Simulation summary

* amorphous InGaZnO4, O atom (bonded to 2 In and 1 Ga; to 2 In and 2 Ga without the defect; 3.56 Å from the defect) at an O vacancy (charge +2; the missing O was bonded to 1 In, 2 Ga and 1 Zn; nearest metals In at 2.3 Å, Zn at 2.3 Å, Ga at 2.4 Å, Ga at 2.7 Å and Ga at 2.9 Å): LAK on r2SCAN geometries (remark: such values missed their lab check; a learned potential made the glass; includes a lasting rearrangement of the glass) quadrupole coupling C_Q of ¹⁷O 3.72 MHz